[r²SCAN+rVV10] TiSi2 (021) [Cmcm]/Ru2Si (010) interface: ideal work of separation = 3.86 J/m^2, closest atomic contact across the interface = 2.24 Å, Φ(TiSi2) − Φ(Ru2Si) = -0.07 eV
[r²SCAN+rVV10] Sb2Te3 (0001)/Ag2BaSnSe4 (010) interface: ideal work of separation = 0.24 J/m^2, closest atomic contact across the interface = 3.53 Å, interfacial dipole energy = -0.15 eV
[r²SCAN+rVV10] NdAlO3 (0001)/hexagonal MoS2 (0001) interface: ideal work of separation = 0.40 J/m^2, closest atomic contact across the interface = 2.92 Å, interfacial dipole energy = 0.15 eV
[r²SCAN+rVV10] PdGa (111)/hexagonal BN (0001) interface (remark: this method failed a lab check: work of separation): ideal work of separation = 0.55 J/m^2
[r²SCAN+rVV10] A15 W (100)/ThTe (110) interface: ideal work of separation = 3.01 J/m^2, closest atomic contact across the interface = 2.80 Å, Φ(W) − Φ(ThTe) = 2.52 eV
[r²SCAN+rVV10] Ti (10-11)/Bi2TeO5 (100) interface (remark: this method failed a lab check: work of separation): ideal work of separation = 5.24 J/m^2
[r²SCAN+rVV10] HfO2 (001) [Pbca]/Tl2PtCl6 (100) interface: ideal work of separation = 0.27 J/m^2, closest atomic contact across the interface = 2.67 Å, interfacial dipole energy = 0.61 eV
[r²SCAN+rVV10] TiC (100)/KYS2 (10-11) interface (remark: this method failed a lab check: work of separation): ideal work of separation = 0.31 J/m^2
[r²SCAN+rVV10] TbTe (100)/Na3As (0001) interface (remark: this method failed a lab check: work of separation): ideal work of separation = 0.43 J/m^2
[r²SCAN+rVV10] hexagonal CdSe (10-10)/Mg3Sb2 (10-11) interface: ideal work of separation = 0.57 J/m^2, closest atomic contact across the interface = 2.55 Å, interfacial dipole energy = 1.23 eV
[r²SCAN+rVV10] CuAlS2 (110)/HfS3 (001) interface: ideal work of separation = 0.28 J/m^2, closest atomic contact across the interface = 2.34 Å, interfacial dipole energy = 0.77 eV
[r²SCAN+rVV10] I-42d CuInSe2(101) on I-42d AgAlSe2(101): work of separation W_sep = 1.12 J/m^2, minimum atom–atom separation across the interface = 2.40 Å, dipole at the interface = -0.06 eV
[r²SCAN+rVV10] TiN(001) on WSi2(110) (molybdenum disilicide structure): ideal work of separation = 2.19 J/m^2, work of adhesion (lesser of the work of separation and twice the metal surface energy) = 2.19 J/m^2, wetting angle = 77 deg, interface distance d_int = 1.95 Å
[r²SCAN+rVV10] Bi (0001) deposited on anti-anatase-structured Mo2N (001): ideal work of separation = 1.21 J/m^2, wetting angle = 0 deg, interface distance d_int = 2.44 Å
[r²SCAN+rVV10] R-3m Pt3Te4(0001) on P63/mmc Ti(0001): ideal work of separation = 2.45 J/m^2, closest atomic contact across the interface = 2.62 Å, Φ(Pt3Te4) − Φ(Ti) = 0.09 eV
[r²SCAN+rVV10] LaVO4 (001)/Sb2Te3 (0001) interface: ideal work of separation = 0.28 J/m^2, closest atomic contact across the interface = 3.01 Å, interfacial dipole energy = 0.11 eV